crystal	symmetry	system	method	PBEsol-BTE ratio of four-phonon to total scattering for heat-transporting modes at T = 300 K [%]	MFP above which phonons contribute half of κL at 300 K from the Boltzmann transport equation with PBEsol [nm]
Mg3NiO4	Pm-3m	temperature: 300, grain: 20	PBEsol	9.0	148.2
CaNiP2O7	P-1, no. 2	temperature: 300	PBEsol	15.3	5.8
MgCr2O4	Fd-3m	temperature: 300	PBEsol	10.8	158.4
Ba2CrTaO6	P63/mmc	temperature: 300	PBEsol	4.9	52.1
Cu2HgSnSeS3	Cm, no. 8	temperature: 300	PBEsol	27.8	71.4
Mo3Se3Br	R-3	temperature: 300	PBEsol	2.3	70.7
Ba3Ta4O12	Im-3m, no. 229	temperature: 300	PBEsol	3.8	31.2
BaGa12O19 (barium hexagallate)	P63mc, no. 186	temperature: 300	PBEsol	5.8	39.0
Hg4TeSe2S	I-42m, no. 121	temperature: 300	PBEsol	51.7	25.9
Sc3CrO6	R-3, no. 148	temperature: 300, grain: 20	PBEsol	2.5	59.3
Ni4Nb2O9	P-3c1, no. 165	temperature: 300, grain: 20	PBEsol	7.0	38.5
double perovskite Ba2NiMoO6	-	temperature: 300	PBEsol	6.7	34.8
CuCdAuSiTe4	I-4, no. 82	temperature: 300	PBEsol	23.9	26.8
Ba2MnS3	Pnma, no. 62	temperature: 300	PBEsol	5.8	36.7